mBEEF gives tetragonal Ca₂ZnY (space group P4mm) a formation energy from the elements of -0.13 eV atom⁻¹.
SOGGA predicts that Fr2ZnH4 (space group I4/mmm) has a formation energy from the elements of -0.09 eV atom⁻¹.
PET-OMat-S (machine-learned potential) predicts that HgZn2Te3 (space group C2) has a formation energy from the elements of -0.26 eV atom⁻¹.
PBEsol predicts that tetragonal NbRh₃Ga₂ (space group P4/mmm) has a formation energy from the elements of -0.66 eV atom⁻¹.
mBEEF predicts that monoclinic Cd₃SSeTe (space group Cm) has a formation energy from the elements of -0.65 eV atom⁻¹.
MS1 predicts that orthorhombic NbRu₄Al₃ (space group Pmmm) has a formation energy from the elements of -0.72 eV atom⁻¹.
PBEsol predicts that monoclinic Cs₂Al₂P₂S (space group C2/m) has a formation energy from the elements of -0.82 eV atom⁻¹.
SCAN gives tetragonal KSbTe₂ (space group P4mm) (remark: doubtful: it includes the strain energy of another functional's geometry) a formation energy from the elements of -0.46 eV atom⁻¹.
r2SCAN+D3(BJ) predicts that monoclinic Al₄HfZrN₄ (space group P2/m) has a formation energy from the elements of -1.14 eV atom⁻¹.
HSE06 predicts that orthorhombic SrPb₄Se₅ (space group Immm) has a formation energy from the elements of -0.94 eV atom⁻¹.
HSE06 gives rhombohedral discandium carbide (Sc₂C) (space group R3̄m) (remark: doubtful: it includes the strain energy of another functional's geometry) a formation energy from the elements of -0.62 eV atom⁻¹.
HSE06 gives monoclinic SnHf₂SiO₈ (space group P2/m) a formation energy from the elements of -2.79 eV atom⁻¹.
optB88-vdW gives Sc3SnC (space group Pm-3m) a formation energy from the elements of -0.86 eV atom⁻¹.
SevenNet-l3i5 (machine-learned potential) gives rhombohedral CdHfN₂ (space group R3̄m) a formation energy from the elements of -0.83 eV atom⁻¹.
r²SCAN gives tetragonal Na₂CaSbH (space group P4/mmm) a formation energy from the elements of -0.71 eV atom⁻¹.
WC predicts that orthorhombic MgCd₂SSe₂ (space group Cmc2₁) (remark: doubtful: it includes the strain energy of another functional's geometry) has a formation energy from the elements of -0.82 eV atom⁻¹.
r²SCAN gives orthorhombic Mo₂Co₅Pt (space group Amm2) a formation energy from the elements of 0.04 eV atom⁻¹.
r²SCAN predicts that tetragonal Y₅Te (space group P4/mmm) has a formation energy from the elements of -0.42 eV atom⁻¹.
HSE06 predicts that CaV2Ga4 (space group I4/mmm) has a formation energy from the elements of -0.35 eV atom⁻¹.
r²SCAN gives triclinic AuInSe₂ (space group P1) a formation energy from the elements of -0.42 eV atom⁻¹.
r²SCAN gives Sr2PtZn (space group Amm2) a formation energy from the elements of -0.64 eV atom⁻¹.
LDA gives monoclinic SnHfSi₂O₈ (space group P2/m) (remark: doubtful: it includes the strain energy of another functional's geometry) a formation energy from the elements of -2.89 eV atom⁻¹.
MACE-MPA-0 (machine-learned potential) gives tetragonal MgLaPdSi₂ (space group I4̄m2) a formation energy from the elements of -0.77 eV atom⁻¹.
PBEsol gives tetragonal CdSn₃Te₄ (space group P4/mmm) a formation energy from the elements of -0.28 eV atom⁻¹.